Simulation summary

DFT-r2SCAN predicts that interstitial B (B_i) diffusion in TaSi2 [No. 180] (at the highest saddle for diffusion within the (001) plane, B next to 2 Si and 1 Ta, host Si displaced off the lattice sites) has a QTAIM atomic charge q(B) of -1.57 e and a QTAIM atomic basin volume of B of 11.7 Å³.